DFT results

At the PBE level, the VFeSi2 (100) surface (#4) (d_slab = 9.1 Å) (remark: doubtful) shows a WF of 3.7 eV.
According to r2SCAN, CSi3 (#115) has a DOS within ~0.4 eV of EF of 0.106 states/eV per atom.
At the PET-OMAD-S (machine-learned potential) level, NaK4Cl5 (#166) shows an atomic volume of 29 Å^3/atom.
According to PBE, FeAl3La4O12 (#229) has a computed Eg of 0.0 eV.